Computed values

formula & case & functional & remark & result \\
\hline
amorphous In-Ga-Zn-O (In:Ga:Zn = 2:1:3) & O atom (bonded to 1 In, 2 Ga and 1 Zn at 1.87 to 2.57 Å), melt-quench model no. 6, without defects & DFT-r2SCAN & such values missed their lab check; a learned potential made the glass & ¹⁷O QCC (C_Q) 3.25 MHz; quadrupolar asymmetry 0.81 \\
a-GaZnO (Ga:Zn = 5:1) & O atom (bonded to 3 Ga; 3.63 Å from the defect) at interstitial H (charge +1; as a hydroxyl; nearest metals Ga at 2.3 Å, Ga at 2.4 Å, Ga at 2.7 Å, Ga at 2.9 Å and Ga at 3.1 Å) & HSE06 on r2SCAN geometries & such values missed their lab check; a learned potential made the glass & ¹⁷O QCC (C_Q) 4.87 MHz \\
a-InZnO (In:Zn = 1:2) & O atom (bonded to 1 In and 3 Zn at 1.98 to 2.15 Å), melt-quench model no. 4, without defects & HSE06 on r2SCAN geometries & such values missed their lab check; a learned potential made the glass & ¹⁷O QCC (C_Q) -1.93 MHz \\
a-GaZnO (Ga:Zn = 1:1) & O atom (bonded to 1 Ga and 3 Zn; 3.75 Å from the defect) at an O vacancy (charge 0; the missing O was bonded to 1 Ga and 3 Zn; nearest metals Zn at 1.4 Å, Zn at 1.8 Å, Zn at 2.1 Å, Ga at 2.2 Å and Ga at 3.5 Å) & DFT-r2SCAN & such values missed their lab check; a learned potential made the glass & ¹⁷O QCC (C_Q) -3.14 MHz; quadrupolar asymmetry 0.89 \\
amorphous Ga2O3 & O atom (bonded to 3 Ga at 1.85 to 1.89 Å) (the higher in coupling of 2 such), defect-free, quenched sample 7 & HSE06 on r2SCAN geometries & such values missed their lab check; a learned potential made the glass & ¹⁷O QCC (C_Q) 5.89 MHz \\
amorphous Ga-Zn oxide (Ga:Zn = 2:1) & O atom (bonded to 2 Ga and 1 Zn; 3.77 Å from the defect) at an O vacancy with one H 2.8 Å away (charge -1; as H on metal; the missing O was bonded to 2 Ga and 1 Zn; the metals nearest to the vacant site are Ga at 1.5 Å, Ga at 1.5 Å, Zn at 2.6 Å, Ga at 3.5 Å and Zn at 3.5 Å) & HSE06 on r2SCAN geometries & such values missed their lab check; a learned potential made the glass; metals trap two of the electrons & ¹⁷O QCC (C_Q) 5.40 MHz \\
amorphous In-Ga oxide (In:Ga = 1:2) & O atom (bonded to 3 In and 1 Ga; 3.24 Å from the defect) at interstitial H (charge +1; as a hydroxyl; nearest metals In at 2.5 Å, In at 2.5 Å, In at 2.7 Å, Ga at 2.7 Å and Ga at 2.7 Å) & HSE06 on r2SCAN geometries & such values missed their lab check; a learned potential made the glass & ¹⁷O QCC (C_Q) -1.83 MHz \\
a-GaZnO (Ga:Zn = 1:2) & O atom (bonded to 2 Ga and 1 Zn at 1.86 to 2.03 Å), melt-quench model no. 6, without defects & HSE06 on r2SCAN geometries & such values missed their lab check; a learned potential made the glass & ¹⁷O QCC (C_Q) 5.91 MHz \\
a-InGaO (In:Ga = 3:1) & O atom (bonded to 2 In and 1 Ga; to 3 In and 1 Ga without the defect; 3.33 Å from the defect) at interstitial H (charge -1; as a hydroxyl; nearest metals In at 2.3 Å, In at 2.4 Å, In at 2.7 Å, In at 2.9 Å and In at 2.9 Å) & LAK on r2SCAN geometries & such values missed their lab check; a learned potential made the glass; metals trap two of the electrons, and in HSE06 such forms are almost never as stable as charge +1 & ¹⁷O QCC (C_Q) 2.98 MHz \\
a-InZnO (In:Zn = 5:1) & O atom (bonded to 4 In; 2.96 Å from the defect) at an O vacancy (charge 0; the missing O was bonded to 3 In and 1 Zn; nearest metals In at 2.0 Å, In at 2.2 Å, In at 2.5 Å, Zn at 3.3 Å and In at 3.5 Å) & LAK on r2SCAN geometries & such values missed their lab check; a learned potential made the glass; it may ionize in a larger cell & ¹⁷O QCC (C_Q) -2.46 MHz \\
amorphous In-Ga-Zn-O (In:Ga:Zn = 10:1:1) & O atom (bonded to 3 In and 1 Zn; 3.85 Å from the defect) at an O vacancy with one H 3.1 Å away (charge -1; as H on metal; the missing O was bonded to 4 In; the metals nearest to the vacant site are In at 1.7 Å, In at 1.9 Å, In at 2.2 Å, In at 3.1 Å and In at 3.7 Å) & HSE06 on r2SCAN geometries & such values missed their lab check; a learned potential made the glass; it may ionize in a larger cell; metals trap two of the electrons, and in HSE06 such forms are almost never as stable as charge +1 & ¹⁷O QCC (C_Q) -3.05 MHz \\
amorphous In-Ga-Zn-O (In:Ga:Zn = 1:3:6) & O atom (bonded to 4 Zn; 3.40 Å from the defect) at interstitial H (charge -1; as H on metal; nearest metals Zn at 1.6 Å, Zn at 1.7 Å, Zn at 2.9 Å, Zn at 3.1 Å and Zn at 3.2 Å) & LAK on r2SCAN geometries & such values missed their lab check; a learned potential made the glass; usually not the lowest form at this charge; includes a lasting rearrangement of the glass & ¹⁷O QCC (C_Q) -2.36 MHz \\
amorphous In-Ga-Zn-O (In:Ga:Zn = 3:2:1) & O atom (bonded to 1 In, 1 Ga and 1 Zn; 3.33 Å from the defect) at an O vacancy holding one H (charge -1; as H on metal; the missing O was bonded to 1 In, 2 Ga and 1 Zn; nearest metals Ga at 1.8 Å, Ga at 2.2 Å, In at 2.5 Å, Ga at 3.0 Å and Zn at 3.2 Å) & LAK on r2SCAN geometries & such values missed their lab check; a learned potential made the glass; it may ionize in a larger cell; metals trap two of the electrons, and in HSE06 such forms are almost never as stable as charge +1; includes a lasting rearrangement of the glass; the sign means little, as η is near 1 & ¹⁷O QCC (C_Q) -4.28 MHz \\
a-InGaO (In:Ga = 1:5) & O atom (bonded to 3 Ga; 3.32 Å from the defect) at interstitial H (charge +1; as a hydroxyl; nearest metals Ga at 2.4 Å, Ga at 2.5 Å, Ga at 2.6 Å, Ga at 2.8 Å and Ga at 3.1 Å) & LAK on r2SCAN geometries & such values missed their lab check; a learned potential made the glass; includes a lasting rearrangement of the glass & ¹⁷O QCC (C_Q) 6.04 MHz \\
amorphous In-Ga-Zn-O (In:Ga:Zn = 1:2:1) & O atom (bonded to 1 In and 2 Ga; 2.94 Å from the defect) at an O vacancy holding one H (charge -1; as H on metal; the missing O was bonded to 2 Ga and 1 Zn; nearest metals Ga at 1.4 Å, Ga at 2.1 Å, Zn at 2.6 Å, Ga at 2.9 Å and Ga at 3.1 Å) & LAK on r2SCAN geometries & such values missed their lab check; a learned potential made the glass; it may ionize in a larger cell; metals trap two of the electrons, and in HSE06 such forms are almost never as stable as charge +1 & ¹⁷O QCC (C_Q) 5.34 MHz \\
a-InZnO (In:Zn = 2:1) & O atom (bonded to 1 In and 2 Zn; 2.89 Å from the defect) at an O vacancy holding one H (charge +1; as H on metal; the missing O was bonded to 3 In and 1 Zn; nearest metals In at 2.1 Å, Zn at 2.4 Å, In at 2.6 Å, In at 2.7 Å and In at 3.0 Å) & LAK on r2SCAN geometries & such values missed their lab check; a learned potential made the glass; includes a lasting rearrangement of the glass & ¹⁷O QCC (C_Q) 2.07 MHz \\